{"compound": "chalcopyrite ZnSiP2", "space_group": "I-42d", "method": "HSE06 hybrid DFT", "calculated widest gap near the Fermi level [eV]": 1.995, "calculated gap between filled and empty levels [eV]": 1.995, "measured": "band gap 2.1 eV (chalcopyrite)"}
{"compound": "NiSe", "space_group": "P42/mnm", "system": "(110) surface, 9.1 Å film", "method": "PET-OMat-S (machine-learned potential)", "surface energy [J/m²]": 1.02}
{"compound": "Cs3H2F", "space_group": "I4/mmm", "system": "(110) surface, 12.2 Å film", "method": "DFT (PBEsol)", "electron affinity [eV]": 0.65}
{"compound": "RbLiSnCl₆", "space_group": "P312", "system": "(112̄0) facet, 9.7 Å film", "method": "HSE06 hybrid DFT", "mean distance to the nearest neighbour [Å]": 2.451, "distance between the film's outermost nuclei [Å]": 9.918, "shortest distance between two atoms [Å]": 2.163}
{"compound": "Zr₃RuO", "space_group": "Cmcm", "system": "(110) facet, 9.4 Å film", "method": "HSE06 hybrid DFT", "density of states within about 0.2 eV of the Fermi level [states/eV per atom]": 0.584}
{"compound": "zircon-type ZrSiO₄", "system": "Bi_Si defect, 1 in 8", "method": "PET-OMat-S (machine-learned potential)", "substitution energy [eV]": 8.83}
{"compound": "Mn3Co", "space_group": "Fm-3m", "system": "(110) surface, 4.0 Å film", "method": "PET-OMat-S (machine-learned potential)", "surface energy [J/m²]": 2.37}
{"compound": "Ag₂GaAl₆", "space_group": "C2/m", "system": "(100) facet, 12.7 Å film", "method": "r2SCAN meta-GGA", "surface energy [J/m²]": 1.03}
{"compound": "SnTe", "space_group": "Pnma", "system": "free-standing 2D crystal, 2 layers", "method": "HSE06 hybrid DFT", "ionization energy [eV]": 4.24}
{"compound": "Ba2ZnO2Cl2", "space_group": "C2/m", "system": "neutral Ba vacancy, 28-atom cell, from the pure elements", "method": "r2SCAN meta-GGA", "formation energy [eV]": 9.56}
{"compound": "4Hb-TaS₂", "system": "Ni_Ta defect (site 1 of 2), 25% Ni", "method": "TM", "density of states within about 0.4 eV of the Fermi level [states/eV per atom]": 0.477, "spin polarisation near the Fermi level [%]": -0.74, "net spin moment of the cell [μB]": 0.108, "largest spin moment on one atom [μB]": 0.030}
{"compound": "Ti₈AlC₄", "space_group": "I4/m", "system": "V_Ti× defect (site 1 of 2), 26-atom cell", "method": "HSE06 hybrid DFT", "density of states within about 0.4 eV of the Fermi level [states/eV per atom]": 0.463}
{"compound": "MoReS3Se", "space_group": "P2/m", "method": "r2SCAN meta-GGA", "remark": "doubtful: it includes the strain energy of another functional's geometry", "formation energy [eV per atom]": -0.64}
{"compound": "V₂CoGa", "space_group": "P4/mmm", "system": "Co_Ga× defect, 32-atom cell", "method": "DFT (PBEsol)", "density of states within about 0.4 eV of the Fermi level [states/eV per atom]": 1.072}
{"compound": "ordered Sr₁.₅Ca₀.₅Zn", "space_group": "P4mm", "system": "(110) facet, 8.1 Å film", "method": "r2SCAN+SOC", "remark": "doubtful: it includes the strain energy of another functional's geometry", "surface energy [J/m²]": 0.50}
{"compound": "FrYPo₂", "space_group": "P6₃/mmc", "system": "V_Po× defect, 32-atom cell", "method": "r2SCAN meta-GGA", "remark": "doubtful: the moment doesn't fit the electron count, so bands are partly filled on this k-mesh", "net spin moment of the cell [μB]": 0.667, "largest spin moment on one atom [μB]": 0.055}